Calculated properties

## SnHf3O8 [Immm], on the lattice of SnGe3O8
DFT-PBE results
calculated smallest direct gap: 3.548 eV